When Pd on Hf's site in monoclinic HfO2 (space group P21/c) (charge +2, spin 1, about C1 symmetry, nucleus: O with 1 Pd at 2.10 Å and 3 Hf at 2.20 to 2.46 Å, 3.14 Å from the atom with the most spin) is calculated with HSE, the net p spin on the atom (in its PAW sphere) is 0.050 electrons.